Calculated properties

HSE06 predicts that a (0 1 0)-oriented surface of monoclinic GaCu2Ca2 [No. 15] (11.1 Å film) (remark: doubtful: it includes the strain energy of another functional's geometry) has a surface formation energy of 0.9 J/m². rVV10 predicts that a neutral Sn vacancy (next to 5 S and 1 Se) in Sn2Pt2S5Se3 [Pm] (24-atom cell, from the pure elements) has a formation energy of 4.7 eV.